Calculated properties

crystal & system & method & remark & V_built-in (top-electrode minus bottom-electrode electron barrier, zero electric displacement) [V] \\
\hline
MFM capacitor at V = 0 (film: Pca21 Hf₀.₅Zr₀.₅O₂ (001), both electrodes: W (110)) & 8 cation planes thick, ordered alloy, bcc W strained to fit the film, abrupt single-domain model, polarization counted from cubic fluorite, with 1/2 O added and 1/2 H added for each outermost cation at its top interface & TASK on r²SCAN+rVV10 geometries & not checked against measurements; such voltages were far off in lab checks, mostly with the wrong sign & -0.10 \\